Calculated properties

Sr₇Ge₂Te₂S₇ (space group #156) by r2SCAN with independent particles and HSE06's gap => theoretical maximum solar cell efficiency for a film 50 nm thick 20.6 %
Na₄CdP₂ (sodium cadmium phosphide) (space group #166) by an independent-particle absorption spectrum (r2SCAN+rVV10, shifted to HSE06's gap) => theoretical maximum solar cell efficiency for a film 50 nm thick 7.9 %, birefringence (λ = 589 nm) 0.913, n(589 nm) 2.88, theoretical absorption onset relative to the band gap 0.54 eV
KNa₃BaP₂ (potassium sodium barium phosphide) (space group #160) by an independent-particle absorption spectrum (r2SCAN+rVV10, shifted to HSE06's gap) => theoretical maximum solar cell efficiency for a film 50 nm thick 16.5 %, birefringence (λ = 589 nm) 0.108, n(589 nm) 3.30, theoretical absorption onset relative to the band gap 0.10 eV
RhSeBr (space group #186) by r2SCAN with independent particles and HSE06's gap => theoretical maximum solar cell efficiency for a film 50 nm thick 12.5 %
In₃TaTe₄ (indium tantalum telluride) (space group #217) by r2SCAN with independent particles and HSE06's gap => theoretical maximum solar cell efficiency for a film 50 nm thick 17.1 %